First-principles data

According to r2SCAN meta-GGA, MgMn3STe3 (C2) has an electron band mass of 0.87 mₑ.